DFT results

PET-OMat-S (machine-learned potential) gives monoclinic UCd₂P₂O₁₀ [C2/m, no. 12] a lowest zone-center optical phonon frequency (negative if imaginary) of 53.61 cm⁻¹.
hybrid DFT (HSE06) gives orthorhombic Rb₂CuAgHfTe₄ [C222, no. 21] (at 4 GPa) an a-axis lattice constant of 6.237 Å, a b lattice parameter of 14.15 Å, a cell parameter along the c axis of 6.070 Å, a density of 6.394 g/cm³, an average nearest-neighbor distance of 2.849 Å and a shortest Te–X distance (X in the first shell) of 2.602 Å.
TASK gives Li2Ta2SeTe3 [P3m1] an electron effective mass m* of 0.39 m_0.
mBEEF gives tetragonal Ti₂Ag [I4/mmm, no. 139] (-2.25% uniaxial strain along [001]) a mean density of states in a window of roughly ±0.2 eV centred on EF of 0.450 states/eV per atom and an average vF of 4.248 10⁵ m/s.
EAM (force field) predicts that TiPt7 [P-6m2] (remark: without LO-TO splitting) has a maximum zone-center phonon frequency (no LO-TO splitting) of 255 cm⁻¹.
MACE-MPA-0+D3(BJ) (machine-learned potential) predicts that trigonal Sn₂As₂Se₅ [P3̄m1, no. 164] (remark: without LO-TO splitting) has a maximum zone-center phonon frequency (no LO-TO splitting) of 218 cm⁻¹.
hybrid DFT (HSE06) gives trigonal Ce₂NOCl [P3m1, no. 156] (P3m1 order with 100% unlike pairs) (remark: doubtful) a theoretical bandgap energy of 1.7 eV.
DFT-PBEsol predicts that rhombohedral Mg₃Ni₂In₂ [R3̄m, no. 166] has an elastic stiffness constant C33 of 112.7 GPa, an elastic stiffness constant C44 of 31.44 GPa, an isotropic Poisson ratio (VRH) of 0.317, a polycrystalline longitudinal sound velocity of 4.542 km/s, a polycrystalline transverse sound velocity of 2.350 km/s and a Debye temperature from elastic wave velocities of 302.5 K.
HSEsol gives rhombohedral Pd₃Cu₂In₂ [R3̄m, no. 166] (+0.5% biaxial strain in the (0001) plane) a mean density of states in a window of roughly ±0.2 eV centred on EF of 0.281 states/eV per atom, an elastic strain energy of 0.696 meV/atom and a mean biaxial stress (tension positive) of 1.456 GPa.
hybrid DFT (HSE06) gives cubic PtIn₄ [Im3̄m, no. 229] a theoretical bandgap energy of 0.0 eV.
DFT-PBEsol gives trigonal Sr₄TaNbO₉ [P3c1, no. 158] an electron effective mass m* of 2.60 m_0.
DFT-PBEsol gives cubic PuTl₃ [Pm3̄m, no. 221] (+3% biaxial strain in the (111) plane) a mean density of states in a window of roughly ±0.4 eV centred on EF of 1.867 states/eV per atom, a largest on-site spin moment of 5.385 Bohr magnetons and a mean biaxial stress (tension positive) of 2.861 GPa.